DFT results

r2SCAN+D3(BJ) run on neon (P6₃/mmc, hexagonal), at 8 GPa finished: average volume per atom = 11 Å3/atom
PBEsol run on Al2PAs (P-4m2), on the lattice of Ga2PAs (remark: without LO-TO splitting) finished: ω_max(Γ) = 444 1/cm